DFT results

m-hafnium dioxide, interstitial B (B$_\text{i}$), total magnetic moment 1 μB for q = +2 and 0 μB for q = +1, metastable configuration at q = +1; HISS (remark: one charge is never the lowest (negative U); the host also self-traps holes; such values missed their lab check); emission width at 0 K (hole capture at charge +1): 0.63 eV